Relaxed structures from a DFT study of interstitial B at the threading edge (a-type) dislocation in SiC (P63mc)

They can include metastable forms and reference structures, such as a clean host or a free molecule. Learned potentials proposed many of the starting structures, and made any amorphous part.

The defect in the perfect supercell (BC240Si240, charge -1), relaxed in r2SCAN:
481
Lattice="15.3883 -15.992 0 15.3883 15.992 0 0 0 10.0766" pbc="T T T"
Si 6.151 -5.332 -0.001
Si 24.625 -5.332 -0.001
Si 4.611 -2.667 0.001
Si 26.166 -2.666 0
Si 6.152 0.003 0.001
Si 9.23 0.001 -0.001
Si 24.624 0.003 0
Si 4.613 2.671 0
Si 26.163 2.671 0
Si 12.309 5.325 -0.001
Si 15.388 5.324 -0.001
Si 18.466 5.324 -0.001
Si 10.771 7.987 -0.001
Si 13.849 7.986 0
Si 16.927 7.986 0
Si 20.005 7.987 -0.001
Si 12.31 10.646 0
Si 15.388 10.648 0.009
Si 18.466 10.646 0
B 15.384 -15.609 1.64
C 13.78 -13.207 1.865
C 16.994 -13.21 1.865
C 12.284 -10.608 1.879
C 15.388 -10.626 1.882
C 18.491 -10.61 1.88
C 7.693 -7.996 1.887
C 10.761 -7.974 1.885
C 13.845 -7.976 1.884
C 16.931 -7.976 1.884
C 20.015 -7.975 1.885
C 6.157 -5.336 1.888
C 9.229 -5.322 1.887
C 12.308 -5.32 1.886
C 15.388 -5.319 1.886
C 18.468 -5.32 1.886
C 21.547 -5.323 1.886
C 24.62 -5.336 1.888
C 4.621 -2.673 1.89
C 7.694 -2.663 1.888
C 10.771 -2.661 1.887
C 13.849 -2.66 1.887
C 16.928 -2.66 1.887
C 20.006 -2.661 1.887
C 23.082 -2.663 1.887
C 26.156 -2.673 1.889
C 3.046 -0.009 1.891
C 6.155 0.001 1.887
C 9.232 0.001 1.888
C 12.31 0.001 1.887
C 15.388 0.001 1.887
C 18.466 0.001 1.887
C 21.544 0.001 1.887
C 24.622 0.001 1.886
C 27.732 -0.008 1.89
C 4.614 2.669 1.889
C 7.693 2.665 1.887
C 10.771 2.662 1.888
C 13.849 2.661 1.888
C 16.927 2.661 1.888
C 20.006 2.662 1.887
C 23.083 2.665 1.887
C 26.161 2.669 1.888
C 6.158 5.335 1.886
C 9.23 5.324 1.887
C 12.309 5.322 1.888
C 15.388 5.321 1.888
C 18.467 5.322 1.888
C 21.545 5.324 1.887
C 24.618 5.335 1.886
C 7.695 7.996 1.887
C 10.765 7.979 1.887
C 13.848 7.98 1.889
C 16.928 7.98 1.889
C 20.011 7.978 1.887
C 12.295 10.619 1.886
C 15.388 10.64 1.896
C 18.482 10.618 1.886
C 13.811 13.239 1.867
C 16.966 13.238 1.867
Si 15.386 -13.922 2.499
Si 13.817 -11.479 2.511
Si 16.958 -11.481 2.512
Si 9.232 -8.88 2.517
Si 12.297 -8.853 2.515
Si 15.388 -8.86 2.514
Si 18.478 -8.854 2.515
Si 21.544 -8.88 2.517
Si 7.694 -6.219 2.518
Si 10.766 -6.206 2.517
Si 13.848 -6.206 2.517
Si 16.928 -6.206 2.517
Si 20.01 -6.206 2.517
Si 23.082 -6.219 2.518
Si 6.158 -3.557 2.52
Si 24.619 -3.556 2.519
Si 9.23 -3.549 2.519
Si 12.309 -3.547 2.518
Si 15.388 -3.547 2.518
Si 18.468 -3.547 2.518
Si 21.546 -3.549 2.518
Si 4.617 -0.887 2.518
Si 7.692 -0.887 2.52
Si 10.77 -0.886 2.519
Si 13.849 -0.886 2.518
Si 16.928 -0.886 2.518
Si 20.006 -0.886 2.518
Si 23.085 -0.887 2.52
Si 26.161 -0.886 2.517
Si 3.063 1.785 2.525
Si 6.15 1.779 2.518
Si 9.23 1.777 2.519
Si 12.309 1.776 2.519
Si 15.388 1.776 2.518
Si 18.467 1.776 2.518
Si 21.546 1.777 2.518
Si 24.626 1.779 2.517
Si 27.713 1.786 2.524
Si 7.691 4.44 2.518
Si 10.769 4.438 2.519
Si 13.848 4.437 2.519
Si 16.928 4.437 2.519
Si 20.007 4.438 2.518
Si 23.085 4.44 2.517
Si 4.615 4.451 2.516
Si 26.161 4.451 2.516
Si 9.228 7.099 2.518
Si 12.308 7.098 2.519
Si 15.388 7.098 2.519
Si 18.468 7.098 2.519
Si 21.548 7.099 2.518
Si 10.762 9.751 2.52
Si 13.848 9.757 2.521
Si 16.928 9.757 2.521
Si 20.014 9.75 2.52
Si 12.288 12.383 2.514
Si 15.389 12.43 2.528
Si 18.489 12.383 2.514
Si 1.659 -1.076 2.652
Si 29.12 -1.075 2.65
C 15.39 15.537 2.822
C 15.387 -14.127 4.378
C 13.838 -11.516 4.403
C 16.938 -11.516 4.404
C 9.234 -8.881 4.412
C 12.305 -8.864 4.41
C 15.388 -8.865 4.409
C 18.471 -8.865 4.41
C 21.542 -8.882 4.412
C 7.698 -6.221 4.413
C 10.77 -6.209 4.412
C 13.849 -6.207 4.411
C 16.927 -6.207 4.411
C 20.006 -6.21 4.412
C 23.078 -6.221 4.413
C 6.164 -3.561 4.414
C 9.235 -3.551 4.413
C 21.541 -3.551 4.413
C 24.612 -3.561 4.413
C 12.311 -3.547 4.412
C 15.388 -3.546 4.412
C 18.465 -3.547 4.412
C 4.656 -0.893 4.41
C 7.707 -0.889 4.414
C 10.776 -0.886 4.413
C 13.85 -0.885 4.413
C 16.926 -0.885 4.413
C 20 -0.886 4.413
C 23.069 -0.889 4.414
C 26.121 -0.893 4.409
C 3.077 1.773 4.418
C 6.157 1.778 4.413
C 9.233 1.777 4.413
C 12.31 1.776 4.413
C 15.388 1.776 4.413
C 18.466 1.776 4.413
C 21.543 1.777 4.413
C 24.619 1.778 4.412
C 27.698 1.774 4.418
C 4.616 4.448 4.411
C 7.692 4.441 4.412
C 10.77 4.439 4.413
C 13.849 4.438 4.414
C 16.928 4.438 4.413
C 20.006 4.439 4.413
C 23.084 4.441 4.412
C 26.16 4.449 4.411
C 9.227 7.099 4.413
C 12.308 7.099 4.414
C 15.388 7.098 4.414
C 18.468 7.099 4.414
C 21.549 7.099 4.413
C 10.76 9.752 4.415
C 13.847 9.76 4.416
C 16.93 9.759 4.416
C 20.017 9.752 4.415
C 12.287 12.393 4.41
C 15.388 12.436 4.425
C 18.49 12.393 4.41
C 1.704 -0.979 4.528
C 29.073 -0.978 4.526
Si 15.389 15.94 4.712
Si 13.854 -13.306 5.025
Si 16.921 -13.306 5.025
Si 12.307 -10.644 5.033
Si 15.388 -10.647 5.028
Si 18.469 -10.645 5.033
Si 7.696 -7.998 5.036
Si 10.769 -7.986 5.036
Si 13.848 -7.985 5.034
Si 16.928 -7.985 5.034
Si 20.007 -7.986 5.036
Si 6.158 -5.336 5.037
Si 9.232 -5.327 5.037
Si 12.309 -5.324 5.036
Si 15.388 -5.323 5.036
Si 18.467 -5.324 5.036
Si 21.544 -5.327 5.037
Si 24.618 -5.336 5.037
Si 4.621 -2.674 5.034
Si 7.696 -2.665 5.038
Si 10.772 -2.662 5.037
Si 13.849 -2.661 5.037
Si 16.927 -2.661 5.036
Si 20.005 -2.662 5.037
Si 23.081 -2.665 5.037
Si 26.155 -2.673 5.033
Si 6.17 0 5.038
Si 9.237 0.001 5.038
Si 12.311 0.001 5.037
Si 15.388 0.001 5.037
Si 18.465 0.001 5.037
Si 21.539 0.001 5.037
Si 24.606 0 5.037
Si 4.611 2.666 5.034
Si 7.691 2.665 5.037
Si 10.77 2.664 5.037
Si 13.849 2.663 5.037
Si 16.928 2.663 5.037
Si 20.006 2.664 5.037
Si 23.085 2.665 5.037
Si 26.164 2.667 5.034
Si 6.153 5.332 5.035
Si 9.229 5.326 5.037
Si 12.309 5.326 5.037
Si 15.388 5.325 5.038
Si 18.467 5.326 5.037
Si 21.547 5.326 5.037
Si 24.623 5.332 5.035
Si 7.692 7.994 5.036
Si 10.766 7.984 5.038
Si 13.849 7.988 5.038
Si 16.927 7.988 5.038
Si 20.011 7.984 5.038
Si 12.299 10.637 5.04
Si 18.477 10.637 5.04
Si 15.388 10.656 5.038
Si 3.134 -0.01 5.075
Si 27.643 -0.01 5.074
Si 13.813 13.283 5.076
Si 16.963 13.283 5.077
C 0 -0.002 6.843
C 13.844 -13.305 6.904
C 16.931 -13.306 6.904
C 12.305 -10.648 6.921
C 15.388 -10.649 6.919
C 18.47 -10.648 6.921
C 7.693 -7.996 6.925
C 10.768 -7.987 6.924
C 13.848 -7.986 6.923
C 16.928 -7.986 6.923
C 20.008 -7.988 6.924
C 6.155 -5.334 6.926
C 9.231 -5.327 6.926
C 12.309 -5.324 6.925
C 15.388 -5.324 6.924
C 18.467 -5.325 6.925
C 21.545 -5.327 6.925
C 24.621 -5.334 6.926
C 4.618 -2.67 6.925
C 7.694 -2.664 6.926
C 10.771 -2.663 6.926
C 13.849 -2.662 6.925
C 16.927 -2.662 6.925
C 20.005 -2.663 6.925
C 23.082 -2.665 6.926
C 26.158 -2.67 6.924
C 3.108 0.005 6.94
C 6.161 0.002 6.929
C 9.235 0.001 6.926
C 12.311 0 6.926
C 15.388 0 6.926
C 18.465 0 6.926
C 21.541 0.001 6.926
C 24.615 0.002 6.929
C 27.667 0.005 6.939
C 4.621 2.67 6.924
C 7.695 2.666 6.926
C 10.771 2.663 6.926
C 13.849 2.662 6.926
C 16.927 2.662 6.926
C 20.005 2.663 6.926
C 23.081 2.666 6.926
C 26.155 2.67 6.924
C 6.157 5.334 6.924
C 9.232 5.327 6.926
C 12.309 5.324 6.926
C 15.388 5.324 6.926
C 18.466 5.324 6.926
C 21.544 5.327 6.925
C 24.619 5.334 6.924
C 7.694 7.996 6.925
C 10.769 7.986 6.926
C 13.848 7.985 6.927
C 16.928 7.985 6.927
C 20.007 7.986 6.927
C 12.307 10.645 6.929
C 15.388 10.645 6.927
C 18.469 10.645 6.93
C 13.839 13.294 6.944
C 16.937 13.294 6.945
Si 12.308 -12.431 7.547
Si 15.388 -12.434 7.542
Si 18.467 -12.431 7.548
Si 1.534 0.888 7.484
Si 29.242 0.889 7.483
Si 15.388 14.218 7.504
Si 10.769 -9.766 7.553
Si 13.848 -9.766 7.551
Si 16.927 -9.767 7.551
Si 20.007 -9.766 7.553
Si 9.23 -7.103 7.556
Si 12.308 -7.102 7.555
Si 15.388 -7.102 7.554
Si 18.467 -7.102 7.555
Si 21.546 -7.104 7.556
Si 4.613 -4.446 7.557
Si 7.69 -4.441 7.557
Si 10.769 -4.439 7.556
Si 13.848 -4.439 7.556
Si 16.928 -4.439 7.556
Si 20.007 -4.439 7.556
Si 23.086 -4.441 7.557
Si 26.163 -4.446 7.557
Si 3.076 -1.778 7.556
Si 6.152 -1.776 7.557
Si 9.231 -1.776 7.557
Si 12.309 -1.776 7.557
Si 15.388 -1.776 7.556
Si 18.467 -1.776 7.556
Si 21.546 -1.776 7.557
Si 24.624 -1.776 7.556
Si 27.7 -1.777 7.556
Si 4.621 0.895 7.572
Si 7.695 0.889 7.558
Si 10.771 0.888 7.558
Si 13.849 0.887 7.557
Si 16.927 0.887 7.557
Si 20.005 0.888 7.557
Si 23.082 0.889 7.558
Si 26.155 0.895 7.571
Si 12.309 3.55 7.557
Si 15.388 3.55 7.557
Si 18.467 3.55 7.557
Si 6.154 3.556 7.556
Si 9.231 3.551 7.557
Si 21.545 3.551 7.557
Si 24.622 3.556 7.556
Si 7.694 6.219 7.556
Si 10.77 6.213 7.557
Si 13.849 6.212 7.558
Si 16.927 6.212 7.558
Si 20.006 6.213 7.557
Si 23.082 6.219 7.556
Si 9.234 8.882 7.557
Si 12.309 8.874 7.558
Si 15.388 8.875 7.559
Si 18.467 8.873 7.559
Si 21.542 8.882 7.557
Si 13.85 11.532 7.569
Si 16.926 11.531 7.569
C 12.298 -12.417 9.438
C 15.388 -12.425 9.441
C 18.477 -12.418 9.439
C 10.763 -9.76 9.446
C 13.846 -9.761 9.446
C 16.93 -9.761 9.446
C 20.013 -9.76 9.447
C 9.227 -7.101 9.45
C 12.307 -7.099 9.449
C 15.388 -7.099 9.449
C 18.469 -7.1 9.449
C 21.549 -7.101 9.45
C 27.699 -1.78 9.45
C 1.572 0.919 9.373
C 29.202 0.92 9.37
C 15.388 14.188 9.404
C 4.614 -4.447 9.453
C 7.69 -4.44 9.452
C 10.769 -4.438 9.451
C 13.848 -4.438 9.45
C 16.928 -4.438 9.45
C 20.007 -4.438 9.451
C 23.086 -4.44 9.451
C 26.162 -4.447 9.453
C 3.078 -1.78 9.451
C 6.152 -1.776 9.453
C 9.231 -1.776 9.452
C 12.309 -1.776 9.451
C 15.388 -1.776 9.451
C 18.467 -1.776 9.451
C 21.545 -1.776 9.451
C 24.624 -1.776 9.452
C 4.619 0.892 9.464
C 7.695 0.889 9.452
C 10.772 0.887 9.452
C 13.849 0.886 9.451
C 16.927 0.886 9.451
C 20.005 0.887 9.451
C 23.081 0.889 9.452
C 26.157 0.893 9.463
C 12.31 3.548 9.452
C 15.388 3.547 9.452
C 18.466 3.548 9.451
C 6.157 3.558 9.451
C 9.233 3.551 9.451
C 21.543 3.551 9.451
C 24.619 3.558 9.451
C 7.697 6.22 9.45
C 10.771 6.211 9.451
C 13.849 6.209 9.452
C 16.927 6.209 9.452
C 20.005 6.211 9.451
C 23.079 6.22 9.45
C 9.235 8.882 9.451
C 12.309 8.869 9.451
C 15.388 8.87 9.454
C 18.467 8.869 9.451
C 21.541 8.882 9.452
C 13.849 11.527 9.457
C 16.927 11.527 9.457
Si 15.386 -15.97 9.872
Si 13.839 -13.31 10.054
Si 16.936 -13.312 10.054
Si 15.388 -10.65 10.07
Si 12.303 -10.645 10.069
Si 18.473 -10.646 10.069
Si 7.691 -7.995 10.075
Si 10.766 -7.986 10.073
Si 13.847 -7.988 10.072
Si 16.929 -7.988 10.072
Si 20.01 -7.987 10.073
Si 9.228 -5.326 10.075
Si 12.308 -5.325 10.074
Si 15.388 -5.325 10.074
Si 18.468 -5.325 10.074
Si 21.548 -5.326 10.074
Si 7.689 -2.663 10.075
Si 10.769 -2.663 10.075
Si 13.848 -2.663 10.075
Si 16.928 -2.663 10.075
Si 20.008 -2.663 10.075
Si 23.087 -2.663 10.075
Si 3.059 0.002 10.067
Si 12.309 0 10.075
Si 15.388 0 10.075
Si 18.467 0 10.075
Si 21.546 0.001 10.075
Si 27.717 0.003 10.065
Si 7.692 2.666 10.075
Si 10.77 2.663 10.075
Si 13.849 2.662 10.075
Si 16.927 2.662 10.075
Si 20.006 2.663 10.075
Si 23.084 2.666 10.075
Si 6.156 5.334 10.074
Si 9.232 5.327 10.075
Si 21.544 5.327 10.075
Si 24.62 5.334 10.073
Si 7.696 7.997 10.075
Si 13.85 13.317 10.063
Si 16.926 13.317 10.063

The defect in the perfect supercell (BC240Si240, charge -1), relaxed in r2SCAN:
481
Lattice="15.3883 -15.992 0 15.3883 15.992 0 0 0 10.0766" pbc="T T T"
Si 13.859 -13.284 0.004
Si 12.309 -10.64 0.001
Si 15.333 -10.517 0.021
Si 7.7 -8.005 0
Si 10.77 -7.985 0.002
Si 16.926 -7.959 0.005
Si 20.006 -7.974 0.002
Si 23.076 -7.994 -0.001
Si 13.825 -7.938 0.006
Si 9.233 -5.327 -0.001
Si 12.3 -5.304 0.003
Si 15.386 -5.308 0.003
Si 18.468 -5.312 0.003
Si 21.545 -5.32 0.001
Si 24.618 -5.331 0
Si 10.766 -2.653 -0.001
Si 13.846 -2.652 0.001
Si 16.927 -2.653 0.002
Si 20.008 -2.655 0.001
Si 23.086 -2.66 0
Si 3.128 -0.157 0.009
Si 12.304 0.007 -0.001
Si 15.386 0.007 0
Si 18.468 0.006 0.001
Si 21.55 0.005 0.001
Si 24.632 0.003 0
Si 27.707 -0.001 0.003
Si 13.844 2.667 -0.001
Si 16.927 2.666 0
Si 20.008 2.666 0
Si 23.089 2.666 0.001
Si 26.167 2.671 0
Si 18.467 5.325 -0.001
Si 21.548 5.326 0
Si 24.626 5.33 0.001
Si 10.762 7.985 -0.001
Si 15.347 15.816 0.012
Si 16.831 -13.002 0.097
C 13.851 -13.313 1.889
C 16.922 -13.263 1.941
C 12.312 -10.649 1.892
C 15.377 -10.605 1.907
C 18.463 -10.632 1.888
C 7.699 -8.001 1.889
C 10.773 -7.988 1.891
C 13.842 -7.964 1.896
C 16.924 -7.967 1.896
C 20.004 -7.978 1.89
C 23.077 -7.993 1.888
C 6.163 -5.343 1.887
C 9.235 -5.328 1.889
C 12.307 -5.312 1.891
C 15.386 -5.31 1.893
C 18.466 -5.313 1.891
C 21.544 -5.32 1.89
C 24.618 -5.331 1.889
C 4.629 -2.687 1.886
C 7.696 -2.667 1.886
C 10.769 -2.656 1.888
C 13.847 -2.652 1.89
C 16.927 -2.652 1.891
C 20.007 -2.655 1.89
C 23.084 -2.66 1.889
C 26.159 -2.667 1.889
C 3.084 -0.014 1.883
C 6.153 -0.002 1.877
C 9.228 0.004 1.885
C 12.306 0.007 1.888
C 15.387 0.008 1.889
C 18.468 0.007 1.89
C 21.547 0.005 1.89
C 24.626 0.003 1.889
C 27.7 0 1.887
C 4.607 2.672 1.874
C 7.684 2.667 1.884
C 10.764 2.667 1.887
C 13.845 2.668 1.888
C 16.927 2.667 1.889
C 20.008 2.667 1.889
C 23.088 2.667 1.89
C 26.167 2.668 1.891
C 6.146 5.336 1.887
C 9.224 5.33 1.887
C 12.304 5.328 1.888
C 15.386 5.328 1.888
C 18.467 5.327 1.888
C 21.548 5.328 1.889
C 24.626 5.332 1.891
C 10.764 7.99 1.888
C 13.845 7.988 1.887
C 16.927 7.988 1.887
C 20.008 7.988 1.887
C 12.303 10.649 1.888
C 15.386 10.648 1.885
C 18.47 10.647 1.884
C 13.84 13.305 1.885
C 16.93 13.307 1.876
C 15.398 15.975 1.879
Si 15.391 -14.207 2.504
Si 13.856 -11.532 2.527
Si 16.917 -11.492 2.549
Si 9.239 -8.884 2.522
Si 12.314 -8.872 2.524
Si 18.463 -8.861 2.525
Si 21.536 -8.879 2.52
Si 15.382 -8.848 2.54
Si 7.7 -6.224 2.52
Si 10.773 -6.212 2.522
Si 13.845 -6.196 2.526
Si 16.926 -6.198 2.525
Si 20.004 -6.205 2.522
Si 23.079 -6.216 2.52
Si 6.162 -3.564 2.521
Si 9.233 -3.55 2.519
Si 24.621 -3.553 2.521
Si 12.307 -3.54 2.522
Si 15.387 -3.538 2.523
Si 18.467 -3.54 2.522
Si 21.545 -3.545 2.521
Si 1.548 -0.906 2.507
Si 4.624 -0.902 2.514
Si 7.689 -0.888 2.514
Si 10.766 -0.881 2.518
Si 13.846 -0.878 2.52
Si 16.927 -0.878 2.521
Si 20.008 -0.88 2.521
Si 23.088 -0.883 2.521
Si 26.165 -0.888 2.523
Si 29.232 -0.904 2.51
Si 3.071 1.782 2.495
Si 6.142 1.777 2.511
Si 9.222 1.78 2.516
Si 12.304 1.782 2.518
Si 15.386 1.782 2.52
Si 18.468 1.782 2.52
Si 21.549 1.781 2.521
Si 24.63 1.78 2.522
Si 27.71 1.78 2.523
Si 4.602 4.45 2.516
Si 7.682 4.443 2.517
Si 10.763 4.443 2.518
Si 13.845 4.443 2.519
Si 16.927 4.443 2.52
Si 20.008 4.443 2.52
Si 23.089 4.443 2.521
Si 26.169 4.446 2.523
Si 9.224 7.106 2.519
Si 12.304 7.105 2.519
Si 15.386 7.104 2.518
Si 18.468 7.104 2.518
Si 21.549 7.104 2.52
Si 10.765 9.767 2.52
Si 13.846 9.766 2.518
Si 16.928 9.766 2.516
Si 20.009 9.765 2.518
Si 12.305 12.427 2.522
Si 15.389 12.428 2.514
Si 18.471 12.427 2.514
C 15.395 -14.217 4.396
C 13.856 -11.541 4.421
C 16.921 -11.508 4.417
C 9.239 -8.884 4.416
C 12.315 -8.876 4.419
C 15.385 -8.859 4.429
C 18.464 -8.864 4.418
C 21.537 -8.879 4.414
C 7.701 -6.224 4.414
C 10.775 -6.213 4.416
C 13.848 -6.199 4.419
C 16.926 -6.199 4.419
C 20.003 -6.205 4.416
C 23.078 -6.216 4.415
C 6.163 -3.564 4.412
C 9.236 -3.552 4.413
C 24.619 -3.553 4.415
C 12.31 -3.541 4.416
C 15.387 -3.538 4.417
C 18.466 -3.54 4.417
C 21.544 -3.545 4.416
C 1.545 -0.902 4.392
C 4.628 -0.904 4.396
C 7.694 -0.889 4.41
C 10.769 -0.882 4.413
C 13.847 -0.878 4.415
C 16.927 -0.877 4.416
C 20.007 -0.88 4.416
C 23.086 -0.884 4.416
C 26.163 -0.889 4.417
C 29.224 -0.906 4.387
C 3.083 1.772 4.381
C 6.149 1.776 4.407
C 9.226 1.78 4.411
C 12.306 1.782 4.413
C 15.387 1.783 4.414
C 18.468 1.783 4.415
C 21.548 1.781 4.416
C 24.629 1.779 4.416
C 27.709 1.777 4.418
C 4.606 4.448 4.412
C 7.685 4.444 4.412
C 10.765 4.444 4.413
C 13.845 4.444 4.414
C 16.927 4.444 4.414
C 20.008 4.443 4.415
C 23.089 4.443 4.416
C 26.168 4.445 4.418
C 9.225 7.107 4.413
C 12.305 7.105 4.413
C 15.386 7.105 4.413
C 18.468 7.105 4.413
C 21.549 7.105 4.414
C 10.765 9.767 4.413
C 13.846 9.767 4.412
C 16.928 9.766 4.411
C 20.009 9.766 4.412
C 12.304 12.427 4.413
C 15.388 12.43 4.409
C 18.47 12.428 4.409
Si 13.868 -13.325 5.046
Si 16.946 -13.304 5.003
Si 12.321 -10.657 5.045
Si 18.458 -10.644 5.048
Si 7.701 -7.999 5.039
Si 10.777 -7.992 5.041
Si 13.849 -7.978 5.047
Si 16.924 -7.978 5.047
Si 20.001 -7.984 5.04
Si 23.075 -7.994 5.038
Si 6.161 -5.337 5.037
Si 9.236 -5.329 5.038
Si 12.31 -5.318 5.041
Si 15.387 -5.315 5.042
Si 18.465 -5.317 5.042
Si 21.542 -5.322 5.04
Si 24.618 -5.33 5.038
Si 4.621 -2.673 5.035
Si 7.694 -2.667 5.036
Si 10.769 -2.658 5.038
Si 13.848 -2.654 5.04
Si 16.927 -2.654 5.04
Si 20.006 -2.656 5.04
Si 23.085 -2.66 5.039
Si 26.161 -2.666 5.04
Si 3.088 -0.007 5.01
Si 6.149 -0.004 5.034
Si 9.226 0.003 5.035
Si 12.306 0.007 5.037
Si 15.387 0.008 5.039
Si 18.468 0.007 5.039
Si 21.549 0.005 5.04
Si 24.629 0.002 5.041
Si 27.709 -0.001 5.045
Si 4.603 2.664 5.033
Si 7.683 2.665 5.034
Si 10.763 2.668 5.036
Si 13.845 2.669 5.038
Si 16.927 2.669 5.038
Si 20.009 2.668 5.039
Si 23.091 2.667 5.04
Si 26.174 2.666 5.042
Si 6.144 5.333 5.037
Si 9.222 5.33 5.037
Si 12.304 5.33 5.037
Si 15.386 5.331 5.037
Si 18.468 5.33 5.038
Si 21.55 5.33 5.039
Si 24.631 5.331 5.04
Si 10.764 7.993 5.037
Si 13.846 7.993 5.037
Si 16.927 7.993 5.036
Si 20.009 7.993 5.037
Si 12.305 10.654 5.037
Si 15.388 10.657 5.035
Si 18.469 10.656 5.035
Si 13.847 13.318 5.034
Si 16.93 13.323 5.035
Si 15.376 15.972 4.994
Si 15.388 -10.644 5.063
C 16.982 -13.306 6.85
C 15.342 15.928 6.837
C 13.868 -13.324 6.934
C 12.317 -10.654 6.933
C 15.389 -10.662 6.942
C 18.467 -10.636 6.932
C 7.7 -8 6.926
C 10.774 -7.99 6.93
C 13.847 -7.977 6.931
C 16.925 -7.976 6.932
C 20.004 -7.979 6.928
C 23.078 -7.993 6.927
C 6.162 -5.341 6.923
C 9.235 -5.329 6.927
C 12.309 -5.317 6.928
C 15.387 -5.313 6.93
C 18.466 -5.315 6.93
C 21.544 -5.321 6.928
C 24.618 -5.331 6.927
C 4.62 -2.68 6.918
C 7.696 -2.668 6.924
C 10.77 -2.658 6.926
C 13.848 -2.653 6.928
C 16.927 -2.653 6.929
C 20.007 -2.656 6.928
C 23.085 -2.66 6.928
C 26.161 -2.668 6.928
C 3.093 -0.013 6.873
C 6.152 -0.003 6.922
C 9.228 0.003 6.924
C 12.307 0.006 6.926
C 15.387 0.007 6.928
C 18.468 0.007 6.928
C 21.548 0.005 6.928
C 24.628 0.003 6.929
C 27.715 0.002 6.934
C 4.619 2.669 6.924
C 7.688 2.667 6.923
C 10.766 2.667 6.925
C 13.846 2.668 6.926
C 16.927 2.668 6.927
C 20.008 2.667 6.928
C 23.089 2.667 6.928
C 26.171 2.667 6.929
C 6.149 5.337 6.926
C 9.225 5.33 6.925
C 12.305 5.329 6.926
C 15.386 5.328 6.926
C 18.467 5.328 6.926
C 21.548 5.328 6.927
C 24.628 5.331 6.928
C 10.764 7.99 6.925
C 13.845 7.989 6.925
C 16.927 7.988 6.925
C 20.009 7.989 6.926
C 12.302 10.647 6.924
C 15.386 10.649 6.924
C 18.47 10.648 6.923
C 13.841 13.302 6.92
C 16.932 13.311 6.925
Si 18.458 -12.429 7.535
Si 1.464 0.827 7.45
Si 4.592 0.881 7.538
Si 15.389 14.196 7.545
Si 15.431 -12.494 7.608
Si 12.331 -12.437 7.559
Si 10.779 -9.77 7.561
Si 13.857 -9.76 7.564
Si 16.916 -9.761 7.562
Si 19.999 -9.758 7.559
Si 9.235 -7.106 7.559
Si 12.309 -7.093 7.562
Si 15.386 -7.091 7.562
Si 18.464 -7.094 7.561
Si 21.542 -7.098 7.559
Si 4.622 -4.453 7.553
Si 7.694 -4.444 7.556
Si 10.769 -4.433 7.559
Si 13.847 -4.43 7.56
Si 16.927 -4.43 7.561
Si 20.006 -4.432 7.56
Si 23.084 -4.437 7.558
Si 26.16 -4.444 7.556
Si 3.076 -1.778 7.559
Si 6.15 -1.783 7.55
Si 9.228 -1.773 7.556
Si 12.307 -1.769 7.558
Si 15.387 -1.768 7.559
Si 18.468 -1.769 7.559
Si 21.548 -1.771 7.559
Si 24.627 -1.774 7.557
Si 27.707 -1.776 7.554
Si 7.682 0.888 7.552
Si 10.764 0.891 7.556
Si 13.846 0.892 7.558
Si 16.927 0.892 7.559
Si 20.009 0.892 7.559
Si 23.092 0.891 7.559
Si 26.18 0.887 7.556
Si 29.302 0.897 7.563
Si 6.144 3.554 7.554
Si 9.223 3.553 7.555
Si 12.304 3.553 7.557
Si 15.386 3.553 7.557
Si 18.468 3.553 7.558
Si 21.55 3.553 7.559
Si 24.634 3.553 7.559
Si 7.685 6.22 7.556
Si 10.763 6.215 7.556
Si 13.845 6.214 7.557
Si 16.927 6.214 7.557
Si 20.009 6.214 7.558
Si 23.09 6.216 7.559
Si 9.228 8.884 7.557
Si 12.303 8.875 7.556
Si 15.386 8.876 7.555
Si 18.468 8.875 7.555
Si 21.549 8.877 7.557
Si 13.841 11.534 7.552
Si 16.93 11.537 7.553
B 16.332 -14.472 9.172
C 1.587 0.216 9.249
C 18.458 -12.377 9.444
C 4.64 -4.499 9.447
C 3.145 -1.912 9.45
C 6.161 -1.79 9.447
C 4.587 0.869 9.44
C 7.683 0.889 9.447
C 6.132 3.552 9.448
C 9.22 3.552 9.45
C 15.385 8.862 9.45
C 18.469 8.861 9.45
C 13.828 11.495 9.447
C 16.929 11.504 9.446
C 15.335 14.077 9.442
C 12.304 -12.425 9.454
C 15.28 -12.21 9.486
C 10.766 -9.762 9.456
C 13.801 -9.679 9.457
C 16.92 -9.72 9.46
C 20.009 -9.741 9.452
C 9.231 -7.104 9.453
C 12.291 -7.067 9.456
C 15.382 -7.076 9.457
C 18.469 -7.081 9.456
C 21.546 -7.093 9.453
C 7.696 -4.447 9.451
C 10.764 -4.425 9.453
C 13.845 -4.424 9.455
C 16.927 -4.425 9.455
C 20.008 -4.428 9.454
C 23.084 -4.435 9.453
C 26.157 -4.448 9.452
C 9.231 -1.771 9.45
C 12.307 -1.767 9.453
C 15.387 -1.767 9.454
C 18.468 -1.768 9.454
C 21.547 -1.77 9.454
C 24.623 -1.774 9.453
C 27.698 -1.786 9.453
C 10.764 0.891 9.451
C 13.846 0.892 9.452
C 16.927 0.891 9.453
C 20.008 0.891 9.454
C 23.089 0.89 9.454
C 26.171 0.892 9.452
C 29.27 0.886 9.46
C 12.303 3.551 9.451
C 15.385 3.55 9.452
C 18.467 3.55 9.453
C 21.547 3.551 9.453
C 24.624 3.554 9.454
C 7.686 6.22 9.452
C 10.762 6.21 9.451
C 13.844 6.209 9.451
C 16.926 6.208 9.451
C 20.007 6.208 9.452
C 23.086 6.212 9.453
C 9.228 8.883 9.452
C 12.299 8.862 9.451
C 21.553 8.862 9.451
Si 18.465 -10.612 10.073
Si 6.169 -5.359 10.074
Si 4.654 -2.737 10.073
Si 7.696 -2.667 10.073
Si 26.159 -2.667 10.075
Si 6.142 -0.006 10.064
Si 9.222 0.004 10.073
Si 4.575 2.66 10.064
Si 7.674 2.665 10.071
Si 10.76 2.666 10.074
Si 6.141 5.333 10.074
Si 9.221 5.327 10.075
Si 12.303 5.326 10.075
Si 15.385 5.326 10.075
Si 13.844 7.984 10.074
Si 16.927 7.983 10.074
Si 20.009 7.983 10.075
Si 12.297 10.634 10.075
Si 15.384 10.637 10.071
Si 18.473 10.636 10.071
Si 13.815 13.256 10.075
Si 16.937 13.278 10.06
